{"compound": "CsHgBrI2", "space_group": "P21/m", "system": "(010) surface, 10.1 Å film", "method": "LDA", "remark": "doubtful: it includes the strain energy of another functional's geometry", "E_surf [J/m²]": 0.11}
{"compound": "CuHg2AlS4", "space_group": "I-4", "method": "TASK", "harmonic mean of the directional hole effective masses [mₑ]": 0.553}
{"compound": "tetragonal TmBi₂O₄Cl", "space_group": "P4/mmm, No. 123", "system": "neutral bismuth-site vacancy (VBi), 32-atom supercell", "method": "BEEF-vdW", "average DOS within approximately ±0.4 eV of the Fermi level [states/eV per atom]": 0.647, "spin polarization near the Fermi level [%]": -61.82, "total spin moment per cell [Bohr magnetons]": 10.86, "largest single-site spin moment (m_max) [Bohr magnetons]": 1.912}
{"compound": "L21 ScNi₂Ga", "system": "(110) surface plane, thickness t = 4.2 Å", "method": "r²SCAN+rVV10", "work function φ [eV]": 3.57}
{"compound": "hexagonal Pd₃Ag", "space_group": "P6₃/mmc, No. 194", "system": "(0001) surface plane, thickness t = 9.1 Å", "method": "r²SCAN", "work function φ [eV]": 5.03}
{"compound": "monoclinic GaAlNP", "space_group": "Cm, No. 8", "system": "neutral phosphorus-site vacancy (VP) (site 3 of 3), 36-atom supercell, elemental reference states", "method": "r²SCAN", "ΔE_f [eV]": 2.99}
{"compound": "tetragonal TlAlPo₂", "space_group": "I4/mcm, No. 140", "system": "(101) surface plane, thickness t = 10.7 Å", "method": "HSE12", "electron affinity [eV]": 3.56}
{"compound": "monoclinic ordered In₀.₆Ga₀.₄As₀.₈Sb₀.₂", "space_group": "Cm, No. 8", "system": "(010) surface plane, thickness t = 4.2 Å", "method": "HSE06", "electron affinity [eV]": 3.37}
{"compound": "RhCo", "space_group": "P4/mmm", "system": "(101) surface, 10.5 Å film", "method": "HISS", "work function φ [eV]": 4.73}
{"compound": "triclinic Nb₁₀Ga₃Sn₃", "space_group": "P1, No. 1", "system": "neutral gallium-site vacancy (VGa) (next to 2 Ga and 8 Nb), 32-atom supercell, elemental reference states", "method": "PBEsol", "ΔE_f [eV]": 3.29}
{"compound": "tetragonal TaW₈", "space_group": "I4/mmm, No. 139", "method": "HISS", "remark": "doubtful", "average DOS within approximately ±0.4 eV of the Fermi level [states/eV per atom]": 0.287}
{"compound": "CdZn3Se3Te", "space_group": "P3m1", "system": "(11-20) surface, 6.2 Å film", "method": "PBEsol", "ionization energy [eV]": 5.65}
{"compound": "tetragonal LiO₂Cl", "space_group": "P4₂/ncm, No. 138", "system": "2D slab, 3 layers thick", "method": "MVS", "harmonic mean of the directional hole effective masses [mₑ]": 3.205}
{"compound": "monoclinic TeSO₄", "space_group": "Cc, No. 9", "system": "neutral oxygen-site vacancy (VO) (site 4 of 4), 24-atom supercell", "method": "HSE06", "calculated widest band gap in the vicinity of the Fermi level [eV]": 3.179, "calculated occupied-unoccupied gap [eV]": 3.179}
{"compound": "orthorhombic CsK₂CdF₅", "space_group": "Immm, No. 71", "system": "neutral fluorine-site vacancy (VF) (next to 2 Cd), 36-atom supercell, elemental reference states", "method": "r²SCAN", "ΔE_f [eV]": 5.50}
{"compound": "Ti4SiC2As", "space_group": "P-6m2", "method": "r²SCAN", "average DOS within approximately ±0.2 eV of the Fermi level [states/eV per atom]": 0.398}
{"compound": "orthorhombic lanthanum copper oxide", "space_group": "Cmce, No. 64", "system": "indium on the copper site (InCu), substituted fraction x = 1/4", "method": "r²SCAN", "ΔE_sub [eV]": -0.72}
{"compound": "cubic MnAuCuAl", "space_group": "F4̄3m, No. 216", "system": "(110) surface plane, thickness t = 8.6 Å", "method": "r²SCAN", "remark": "doubtful: it includes the strain energy of another functional's geometry", "E_surf [J/m²]": 1.24}
{"compound": "monoclinic Cd₃HgZn₂Te₆", "space_group": "Pm, No. 6", "system": "antimony on the tellurium site (SbTe) (next to 1 Cd and 3 Zn), substituted fraction x = 1/12", "method": "TPSS", "remark": "doubtful: it includes the strain energy of another functional's geometry", "ΔE_sub [eV]": 1.48}
{"compound": "orthorhombic BaMg₂S₃", "space_group": "Immm, No. 71", "method": "GAM", "electron band mass [mₑ]": 0.49}
{"compound": "tetragonal AgPbSeF", "space_group": "P4/nmm, No. 129", "system": "(101) surface plane, thickness t = 11.2 Å", "method": "r²SCAN+SOC", "remark": "doubtful: it includes the strain energy of another functional's geometry", "E_surf [J/m²]": 0.47}
{"compound": "orthorhombic ZrCuSn", "space_group": "Pnma, No. 62", "system": "(010) surface plane, thickness t = 8.6 Å", "method": "PBEsol", "work function φ [eV]": 4.25}
{"compound": "Cu2HgSnS4", "space_group": "I-42m", "system": "Al substituting for Cu, 1 in 8", "method": "r²SCAN+D3(BJ)-ATM", "ΔE_sub [eV]": 0.02}
{"compound": "SrScIn", "space_group": "P4/nmm", "system": "(100) surface, 9.8 Å film", "method": "HSE06", "calculated E_g (direct) [eV]": 0.367}
{"compound": "orthorhombic magnesium aluminium oxide", "space_group": "Cmcm, No. 63", "system": "carbon on the oxygen site (CO) (next to 3 Al), with 2.5% carbon", "method": "BLYP", "total spin moment per cell [Bohr magnetons]": 2, "largest single-site spin moment (m_max) [Bohr magnetons]": 1.107}
{"compound": "monoclinic ordered Mg₀.₂₅Cd₀.₅Hg₀.₂₅Te", "space_group": "Pm, No. 6", "method": "HLE17", "calculated widest band gap in the vicinity of the Fermi level [eV]": 1.078, "calculated occupied-unoccupied gap [eV]": 1.078}
{"compound": "Y3Pd3Ag2", "space_group": "P63/mcm", "system": "neutral Ag vacancy, 32-atom cell, from the pure elements", "method": "SevenNet-l3i5 (machine-learned potential)", "ΔE_f [eV]": 1.03}
{"compound": "tetragonal Ti₂WCu", "space_group": "P4/mmm, No. 123", "system": "neutral tungsten on the titanium site (WTi), 32-atom supercell", "method": "r²SCAN", "average outward displacement of the defect's nearest neighbors [angstrom]": -0.008, "largest host-atom relaxation distance [angstrom]": 0.035}
{"compound": "Fe4PtNi", "system": "(110) film, about 8 Å thick (on the ordered crystal's own axes), with Co for the outermost Fe", "method": "r²SCAN", "work function φ [eV]": 4.86}
{"compound": "Sc2CrF8", "space_group": "C2/m", "system": "(110) surface, 5.1 Å film", "method": "r²SCAN", "ionization energy [eV]": 5.91}
{"compound": "rhombohedral Y₂Sc₂In₃N₇", "space_group": "R3m, No. 160", "system": "neutral indium-site vacancy (VIn) (site 1 of 3), 42-atom supercell, elemental reference states", "method": "r²SCAN", "ΔE_f [eV]": 5.81}
{"compound": "monoclinic BaSrTiS₄", "space_group": "P2₁/m, No. 11", "system": "yttrium on the strontium site (YSr), substituted fraction x = 1/4", "method": "PBEsol+DMFT", "long-time d-shell moment in the paramagnet (maximum over sites) [Bohr magnetons]": 0.517, "largest unscreened (instantaneous) d-shell local moment [Bohr magnetons]": 1.506}